Calculated properties

TiMo3 (Fm-3m) was studied in HISS, where its density of electronic states g(E) within roughly 0.4 eV on either side of the Fermi level equals 0.689 states/eV per atom.
La4RhPd (P4/mcc) was studied in GGA-PBEsol, where its density of electronic states g(E) within roughly 0.4 eV on either side of the Fermi level equals 1.237 states/eV per atom.
Within r²SCAN, C substituting for N (site 2 of 6) in HfZrTi4N6 (P3m1) (1 in 24) is found to have a density of electronic states g(E) within roughly 0.4 eV on either side of the Fermi level of 0.384 states/eV per atom.
Hf9Zr3N5F (Cm) (middle dopant pair) was studied in r²SCAN, where its density of electronic states g(E) within roughly 0.4 eV on either side of the Fermi level equals 0.517 states/eV per atom.